First-principles data

ordered GaSe₀.₇₅S₀.₂₅ (space group C2/m, No. 12), 2D sheet, 1 layer by rVV10 (remark: doubtful) → ionization potential 5.96 eV
SiGe3N4O2 (space group P1), neutral O vacancy (next to 2 Ge), 30-atom cell by B1WC → calculated widest gap near the Fermi level 4.308 eV, calculated gap between filled and empty levels 4.308 eV
IrNb (space group Pmma, No. 51), Ta atom occupying a Nb lattice site (site 1 of 2), 1 in 12 by r2SCAN meta-GGA → density of states within about 0.4 eV of the Fermi level 0.814 states/eV per atom
Bi₂CaO₄ (space group R-3m, No. 166), 2D sheet, 2 layers by r²SCAN+rVV10 → electron affinity 2.10 eV
PdBaP (space group P-6m2, No. 187), (11-20) surface plane, 10.4 Å film by HSE06 hybrid DFT → work function 3.13 eV
alpha-elemental tantalum by DFT (PBEsol) → density of states within about 0.4 eV of the Fermi level 1.308 states/eV per atom
GaPdLa (space group P-6m2, No. 187) by rMS-RPBEl → density of states within about 0.4 eV of the Fermi level 0.761 states/eV per atom
Y3Sc2AlPN5 (space group P1), close pair by PET-OMat-S (machine-learned potential) → interaction energy of the pair (negative for attraction) -0.660 eV
InAu2Sb (space group Pm), neutral Sb vacancy, 32-atom cell, from the pure elements by PET-MAD-S 1.6 (machine-learned potential) (remark: doubtful: it relaxed to a cell whose proportions differ from the given one's by over 8%) → defect formation energy 0.56 eV
B₇N₅P₂ (space group R3m, No. 160), Te atom occupying a P lattice site (site 1 of 2), 16.7% Te by HSE06 hybrid DFT → density of states within about 0.4 eV of the Fermi level 0.065 states/eV per atom
InBa₂ (space group Pnma, No. 62), (010) surface plane, 5.8 Å film by r2SCAN meta-GGA → work function 2.22 eV
Sn₂PbTe₃ (space group Immm, No. 71), (100) surface plane, 6.7 Å film by WC (remark: doubtful: it includes the strain energy of another functional's geometry) → surface energy 0.53 J/m²
TiPdSi (space group Pnma), In substituting for Si, 1 in 8 by mBEEF (remark: doubtful: it includes the strain energy of another functional's geometry) → substitution energy 2.05 eV
WInO₄F (space group C2/m, No. 12), neutral O vacancy (site 1 of 3), 42-atom cell by HSE06 hybrid DFT → calculated widest gap near the Fermi level 4.277 eV, calculated gap between filled and empty levels 4.277 eV
Al₄CuNi₃ (space group Pmmm, No. 47), Ge atom occupying an Al lattice site (next to 8 Ni), 1 in 16 by HSE06 hybrid DFT → substitution energy 1.10 eV
CoIr₉Ti₂ (space group P4/mmm, No. 123), Ru atom occupying an Ir lattice site (site 1 of 4), 1 in 36 by DFT (PBEsol) (remark: not the ground state) → lattice constant a 3.805 Å, lattice constant c 11.44 Å, mean distance from the doped site to its 12 nearest neighbours 2.661 Å, change in volume per atom -0.116 %
NiCuAl2 (space group R3m), (11-20) surface, 4.1 Å film by DFT (PBEsol) → surface energy 1.56 J/m²
Ca2La3Ir2 (space group C2/m) by SevenNet-0 (machine-learned potential) → volume 30.5 Å³ per atom
AlIn₄P₂As₃ (space group Imm2, No. 44), S atom occupying a P lattice site (next to 4 In), 1 in 6 by r2SCAN meta-GGA → lattice constant a 4.206 Å, lattice constant b 4.216 Å, lattice constant c 29.83 Å, mean distance from the doped site to its 4 nearest neighbours 2.644 Å, change in volume per atom 1.109 %
Sn₄TaSe₁₀ (space group P-3m1, No. 164), neutral Sn vacancy (site 2 of 2), 45-atom cell by rVV10 (remark: doubtful: the cells may differ in a second way, such as a distortion that only some of them made, so their differences needn't come from the stated change) → density of states within about 0.4 eV of the Fermi level 0.246 states/eV per atom
Al₄CuNiCo₂ (space group P4/mmm, No. 123), neutral Al vacancy, 32-atom cell by DFT (PBEsol) → density of states within about 0.4 eV of the Fermi level 0.550 states/eV per atom, spin polarisation near the Fermi level -1.66 %, net spin moment of the cell 2.453 μB, largest spin moment on one atom 0.314 μB
G-phase Al₁₂Mn, Li atom occupying a Mn lattice site, 1 in 4 by rSCAN → density of states within about 0.4 eV of the Fermi level 0.332 states/eV per atom
Sc3In3Ga2N8 (space group C2/m) by PBE0 → calculated widest gap near the Fermi level 3.143 eV, calculated gap between filled and empty levels 3.143 eV
GaInS₂Se (space group Cm, No. 8), (010) surface plane, 7.6 Å film by HSE06 hybrid DFT → surface energy 0.24 J/m²